Calculated properties

compound; space group; method; theoretical band gap [eV]
K₂Tl₈Se₅; #97; HSE06; 0.51